When hexagonal Laves phase Os2Y is calculated with SCAN, the μ_spin(Os) is 0.00 Bohr magnetons.
We ran MS2 on Os2RbO6 β-pyrochlore and found that its μ_spin(Os) is 0.00 Bohr magnetons.
We ran BLYP on cubic Os2KO6 (space group Fd-3m, no. 227) and found that its μ_spin(Os) is 0.00 Bohr magnetons.
When hexagonal Laves phase Os2Sc is calculated with r2SCAN+D3, the μ_spin(Os) is 0.00 Bohr magnetons.
We ran BLYP on rutile-type osmium dioxide and found that its μ_spin(Os) is 0.00 Bohr magnetons.